Computed values

| Crystal | Space group | System | Method | Vacuum work function [eV] |
|---|---|---|---|---|
| ordered W$_{0.5}$Mo$_{0.5}$Ge$_{0.5}$Si$_{1.5}$(010) | #38 | slab thickness = 6.9 Å | DFT-PBEsol | 4.4 |